Calculated properties

formula	symmetry	case	functional	remark	¹⁷O principal hyperfine coupling constant (smallest in magnitude) [MHz]	principal component of A(¹⁷O) with the second-largest magnitude [MHz]	¹⁷O A-tensor eigenvalue of largest magnitude [MHz]	core-polarization contribution to the ¹⁷O isotropic hyperfine coupling constant [MHz]
hexagonal La2O3	-	complex formed by substitutional Y on the La site and a native O interstitial (Y_La–O_i), charge -1, spin 1/2, about Cs symmetry, nucleus: O with 1 O at 2.09 Å and 5 La at 2.35 to 3.22 Å, 2.09 Å from the atom with the most spin	DFT-HSE06	this charge is never the stable one	-44.5	-44.6	-244	57.7
HfO2	Pca21	Ta on Hf's site next to Zr on Hf's site, charge -1, spin 1, about C1 symmetry, nucleus: O with 2 Hf at 2.11 to 2.15 Å, 1 Ta at 2.18 Å and 1 Zr at 2.24 Å, 2.18 Å from the atom with the most spin	DFT-HSE06	the electron may be partly the host's own	0.41	-4.12	5.01	1.62
rutile TiO2	P42/mnm	complex formed by an interstitial H atom and an interstitial H atom (H_i–H_i), charge 0, spin 1, about C1 symmetry, nucleus: O with 3 Ti at 1.87 to 2.03 Å, 7.12 Å from the atom with the most spin	DFT-HSE06	-	0.25	3.95	4.92	-0.59
rutile GeO2	P42/mnm	Tc on Ge's site, charge +1, spin 1, about C2h symmetry, nucleus: O with 3 Ge at 1.88 to 1.91 Å, 3.45 Å from the atom with the most spin, mean of 4 alike	DFT-HSE06	the ground state is unsure	-2.81	-3.50	-5.02	0.44
ordered Hf0.5Zr0.5O2	Pc	complex formed by substitutional N on the O site and substitutional Sr on the Hf site (N_O–Sr_Hf), polar orthorhombic phase, Hf and Zr in alternate (001) planes, charge +2, spin 1/2, on the O site with 2 Hf and 1 Zr at a mean 2.11 Å, about C1 symmetry, nucleus: O with 1 N at 1.32 Å, 1 Hf at 2.17 Å, 1 Zr at 2.44 Å and 1 Sr at 2.49 Å, 1.32 Å from the atom with the most spin	DFT-HSE06	-	13.9	16.3	-82.6	25.0
β-Ga2O3	C2/m	K on Ga's site, charge +2, spin 2, on the Ga site with 4 O at a mean 1.84 Å, about C1 symmetry, nucleus: O with 2 Ga at 1.85 to 1.87 Å and 1 K at 2.29 Å, 3.77 Å from the atom with the most spin	DFT-HSE06	a lower, rearranged state exists; the ground state is unsure	8.50	8.53	-67.3	21.5
cubic Y2O3	Ia-3	oxygen–yttrium divacancy (V_O–V_Y), charge -2, spin 1/2, on the Y site with 6 O at a mean 2.28 Å, about C1 symmetry, nucleus: O with 4 Y at 2.28 to 2.30 Å, 4.58 Å from the atom with the most spin	DFT-HSE06	-	-9.17	-9.51	-14.8	0.96
bixbyite In2O3	Ia-3	Mg on In's site next to Si on In's site, charge +1, spin 1/2, on the In site with 6 O at a mean 2.18 Å and the In site with 6 O at a mean 2.19 Å, about C1 symmetry, nucleus: O with 1 Mg at 2.13 Å and 2 In at 2.13 to 2.24 Å, with the most spin	DFT-HSE06	a lower, rearranged state exists	78.2	80.3	-306	111
monoclinic ZrO2	P21/c	complex formed by substitutional Cl on the O site and substitutional Y on the Zr site (Cl_O–Y_Zr), charge +1, spin 1/2, on the O site with 3 Zr at a mean 2.09 Å, about C1 symmetry, nucleus: O with 3 Zr at 2.21 to 2.30 Å and 1 Cl at 2.37 Å, with the most spin	DFT-HSE06	this charge is never the stable one	68.2	68.9	-287	102
α-quartz SiO2	P3221	Ga on Si's site next to Zr on Si's site, charge 0, spin 1/2, about C1 symmetry, nucleus: O with 1 Si at 1.61 Å and 1 Ga at 1.80 Å, 2.46 Å from the atom with the most spin	DFT-HSE06	HSE06, which gave the structure, may spread the hole too far	-0.21	0.42	-85.7	23.8
MgO	-	complex formed by substitutional B on the Mg site and the O vacancy (B_Mg–V_O), charge +2, spin 1/2, about Cs symmetry, nucleus: O with 6 Mg at 2.08 to 2.13 Å, 2.08 Å from the atom with the most spin, mean of 2 alike	DFT-HSE06	-	-16.0	-16.0	-26.1	2.36
α-Al2O3	R-3c	substitutional Rh on the Al site (Rh_Al), charge -2, spin 1, about C3 symmetry, nucleus: O with 4 Al at 1.80 to 2.08 Å, 4.25 Å from the atom with the most spin, mean of 3 alike	DFT-HSE06	-	-1.53	-1.62	-2.38	0.11
rutile SnO2	-	complex formed by substitutional Al on the Sn site and substitutional Sb on the Sn site (Al_Sn–Sb_Sn), charge +1, spin 1/2, about C1 symmetry, nucleus: O with 1 Al at 2.12 Å and 2 Sn at 2.22 Å, with the most spin	DFT-HSE06	-	76.7	78.6	-312	113
tetragonal SrTiO3	-	substitutional Mn on the Ti site (Mn_Ti), charge 0, spin 3/2, about C1 symmetry, nucleus: O with 1 Ti at 1.91 Å, 1 Mn at 1.96 Å and 3 Sr at 2.68 to 2.77 Å, 1.96 Å from the atom with the most spin	DFT-HSE06	some of the distortion may be the host's own; its structure isn't quite that of the measured centre	-0.99	-1.11	4.37	-0.17
zircon-type ZrSiO4	-	complex formed by substitutional F on the O site and an interstitial H atom (F_O–H_i), charge -1, spin 1/2, about C1 symmetry, nucleus: O with 1 Si at 1.65 Å and 2 Zr at 2.17 to 2.25 Å, 4.49 Å from the atom with the most spin	DFT-HSE06	-	-5.84	-5.97	-6.94	0.00
hafnon (HfSiO4)	-	complex formed by substitutional F on the O site and substitutional P on the Si site (F_O–P_Si), charge +1, spin 1/2, about Cs symmetry, nucleus: O with 1 P at 1.54 Å and 2 Hf at 2.20 to 2.41 Å, 1.54 Å from the atom with the most spin, mean of 2 alike	DFT-HSE06	this charge is never the stable one	-19.6	-20.2	-68.1	12.6